{"compound": "GeN2Sr", "space_group": "C2/c, #15", "system": "at 300 K", "method": "DFT-r2SCAN", "50% thermal conductivity accumulation frequency [cm-1]": 72, "90% thermal conductivity accumulation frequency [cm-1]": 216}